When RhPt2CuNi4 (space group I4/mmm) is calculated with MACE-MPA-0 (machine-learned potential), the bulk modulus is 214 GPa. We ran r2SCAN+D3(BJ) on Mo4Ta4Nb (space group No. 44) and found that its volume is 16.6 Å³/atom. When the (0001) face of Pd2Pt7 (space group No. 162) (film 13.5 angstroms in thickness) is calculated with HISS (remark: doubtful: it includes the strain energy of another functional's geometry), the surface energy is 1.60 J/m2. We ran r²SCAN on Pd incorporated on the Ru sublattice in Ga2Ru2La (space group No. 139) (1 in every 10 substituted) and found that its density of states within about 0.4 eV of the Fermi level is 0.623 states/eV per atom. We ran MACE-MPA-0 (machine-learned potential) on Sc5In2Al (space group I4/mmm) (remark: doubtful: it relaxed to a cell whose proportions differ from the given one's by over 8%) and found that its volume is 22.5 Å³/atom. We ran revTPSS on a neutral Zn interstitial in Zn3Al2Te6 (space group R3) (33-atom cell, from the pure elements) (remark: doubtful: it includes the strain energy of another functional's geometry) and found that its formation energy is 1.22 eV. When Ra2CdBi2 (space group Ibam) is calculated with r²SCAN, the lattice constant a is 7.672 Å, the lattice constant b is 15.03 Å and the lattice constant c is 7.449 Å. When ordered AlP0.8Sb0.2 (space group No. 8) is calculated with PBEsol, the lowest optical phonon at the zone centre (negative if imaginary) is 66.49 cm⁻¹. When GaAl2Li3S6 (space group No. 8) is calculated with PBEsol, the theoretical band gap is 1.72 eV. When Ir incorporated on the Cu sublattice in delafossite copper indium oxide (space group No. 166) (1 in every 13 substituted) is calculated with r²SCAN (remark: doubtful), the largest spin moment on one atom is 1.165 μB. When a neutral Ge self-interstitial in BaGeAs2O8 (space group No. 12) (36-atom supercell) is calculated with HSE06, the theoretical widest gap near the Fermi level is 3.347 eV and the theoretical gap between filled and empty levels is 3.347 eV. We ran PBEsol+SOC on Ti incorporated on the Sc sublattice in GaCo3Sc2 (space group No. 166) (1 in every 8 substituted) and found that its density of states within about 0.4 eV of the Fermi level is 1.233 states/eV per atom. We ran HSE06 on the (10-10) face of Na3Ba3As2Bi (space group No. 189) (film 14.2 angstroms in thickness) and found that its ionization potential is 2.30 eV. When Mn2Fe2Ni3 (space group R3m) is calculated with optPBE-vdW, the density of states within about 0.4 eV of the Fermi level is 1.448 states/eV per atom, the spin polarisation near the Fermi level is -17.94 % and the largest spin moment on one atom is 2.769 μB. When InTiHfN (space group No. 164) is calculated with r²SCAN, the lattice constant a is 3.163 Å, the lattice constant c is 14.39 Å, the density is 9.462 g/cm³, the mean distance to the nearest neighbour is 2.374 Å and the shortest distance between two atoms is 2.112 Å. When CoHfGe2 (space group No. 129) is calculated with PBEsol, the formation energy is -0.57 eV/atom. We ran PBEsol on PdRh2Ru (space group No. 123) and found that its formation energy is 0.02 eV/atom. When the (11-20) surface of CoNiCu2 (space group R-3m) (3.7 Å film) is calculated with HSE06 (remark: doubtful: the cells may be in different spin or electronic states, so their differences needn't come from the stated change), the density of states within about 0.2 eV of the Fermi level is 0.238 states/eV per atom, the spin polarisation near the Fermi level is 7.82 % and the largest spin moment on one atom is 2.272 μB. When the (110) face of NbTi (space group No. 123) (film 12.1 angstroms in thickness) is calculated with vdW-DF-cx (remark: doubtful: it includes the strain energy of another functional's geometry), the surface energy is 2.30 J/m2. When P substituting for O (next to 2 Ca and 4 Sr) in Sr3CaO4 (space group Cmmm) (1 in 16) is calculated with MACE-MPA-0+D3(BJ) (machine-learned potential), the substitution energy is 6.23 eV. When the (110) face of AlZnPdRh (space group No. 99) (film 10.7 angstroms in thickness) is calculated with PBEsol, the density of states within about 0.2 eV of the Fermi level is 0.320 states/eV per atom. We ran PBEsol on Zn2AuNi3 (space group No. 123) and found that its density of states within about 0.2 eV of the Fermi level is 0.427 states/eV per atom, its shear modulus (Hill average) is 49.00 GPa, its Young's modulus (Hill average) is 134.8 GPa, its elastic constant C11 is 216.2 GPa, its elastic constant C12 is 151.0 GPa and its elastic constant C13 is 175.9 GPa. When Sn3CaSe4 (space group No. 221) is calculated with PBEsol (remark: doubtful), the energy of mixing from SnSe and CaSe in the Fm-3m structure is -2.635 meV/atom. We ran HISS on Nb incorporated on the In sublattice in indium arsenide (with 6.25% niobium) (remark: doubtful) and found that its theoretical widest gap near the Fermi level is 0.917 eV. In experiments on undoped InAs (F-43m), the band gap is 0.35 eV (bulk).